First-principles data

* F-modified m-ZrO₂(001) with 7.5 nm⁻² bridge-bonded F, after 2:1 F-for-O substitution of 1.9 O nm⁻², surface area of 1.07 nm² per cell: RPBE//r2SCAN+rVV10 (remark: a rebuilt layer, which a real surface needn't reach) shift of the vacuum level from the unmodified surface (against the potential deep in the slab) 0.61 eV
* HBr/SiO₂(0001) (α-quartz, 2.8 molecules nm⁻² adsorbed on the clean siloxane-bridged surface), surface area of 1.44 nm² per cell: rev-vdW-DF2//r2SCAN+rVV10 (remark: a rebuilt layer, which a real surface needn't reach) shift of the vacuum level from the unmodified surface (against the potential deep in the slab) -0.35 eV